Computed values

## ZrHf5N6 [P-62m], (10-10) face, 4.7 Å thick film
DFT-PBE results
mean nearest-neighbour distance: 2.109 Å
distance between the top and bottom atomic planes of the slab: 2.990 Å
min. internuclear distance: 2.050 Å

## VTiGe4 [F222]
DFT-PBE results
formation enthalpy: -0.3 eV atom⁻¹

## BiPTa2O4S4 [Cm], free-standing 2D crystal, thickness of 2 layers
PBE+D3(BJ) results
electron effective mass: 0.66 m₀

## PbSiC2 [P3m1], neutral silicon monovacancy (site 1 of 2), simulation box of 32 atoms
DFT-PBE results
remark: doubtful: the moment doesn't fit the electron count, so bands are partly filled on this k-mesh
calculated maximum gap around the Fermi energy: 0.327 eV
calculated energy separation between the highest filled and lowest empty states: 0.000 eV

## ZnCaMg4Cl12, free-standing 2D crystal
MACE-MPA-0 (machine-learned potential) results
formation enthalpy: -1.9 eV atom⁻¹

## Gd4O4SeS [P2/m]
PBE0 results
magnetic moment per atom: 2.8 μB per atom

## CrAuS2 [R-3m], neutral hydrogen interstitial, simulation box of 32 atoms
DFT-PBEsol results
remark: doubtful
net spin magnetisation per cell: 0.004 μB
largest atomic spin magnetic moment: 2.536 μB

## Al2AsSb [P3m1]
hybrid DFT (HSE06) results
calculated maximum gap around the Fermi energy: 1.127 eV
calculated energy separation between the highest filled and lowest empty states: 1.127 eV

## BAlAsBi [R3m], (11-20) face, 5.9 Å thick film
PET-MAD-S 1.6 (machine-learned potential) results
surface energy: 0.7 J/m²

## In4CuAg [I422]
r2SCAN+D4 results
bulk elastic modulus: 71 GPa

## NbLaBa2O6 [C2/m], (010) face, 9.2 Å thick film
PET-MAD-S 1.6 (machine-learned potential) results
surface energy: 1.2 J/m²

## Co (cobalt) [Fm-3m], (110) face, 10.0 Å thick film
DFT-PBE results
work function: 4.4 eV
lab value: Co (fcc, Fm-3m): work function = 5 eV